Calculated properties

1. polar o-phase (Pca21) ZrO₂ (101) film with 8 layers of metal ions and vacuum on both sides, slab at -1.5% equibiaxial strain, polar axis along [001], coverage of 1 OH⁻ (positive face) and 1 H⁺ (negative face) per 36 Å²: HSE06 on r2SCAN+rVV10 geometries (remark: not checked against measurements; the bare film is only metastable; sensitive to the arrangement of H) change in ionization potential relative to the bare film (from the bulk VBM, averaged over both surfaces) -0.40 eV
2. polar o-phase (Pca21) Hf₀.₅Zr₀.₅O₂ (101) film with 8 layers of metal ions and vacuum on both sides, [001] polar axis, Hf and Zr on alternating atomic planes, H₂O adsorbed on both surfaces at 3 per 37 Å² each: one-shot HSE06 on r2SCAN+rVV10 orbitals and geometries (remark: not checked against measurements; the bare film is only metastable; it may have no barrier to the lower form; sensitive to the arrangement of H; only metastable) change in ionization potential relative to the bare film (from the bulk VBM, averaged over both surfaces) -0.40 eV